First-principles data

We ran transition-state theory on rev-vdW-DF2//r2SCAN+rVV10 (no better than guessing on published processes) on the initial uptake of bis(cyclopentadienyl)ruthenium with no inhibitor on bare Ru(0001) versus α-cristobalite SiO2(101) with 4.9 NH2 per nm² (under 10 Pa of precursor) (remark: this method missed its lab check on sticking probabilities; first steps on ideal surfaces, not a film's selectivity; the slab has a lower form; this approach missed its lab check on selectivity; uptake on Ru(0001) may be too high; uptake on aminated cristobalite may be too high) and found that its log10 of the uptake rate on Ru(0001) over that on aminated cristobalite (150 °C) is 25.4, its log10 of the uptake rate on Ru(0001) over that on aminated cristobalite (250 °C) is 20.9 and its log10 of the uptake rate on Ru(0001) over that on aminated cristobalite (350 °C) is 18.1.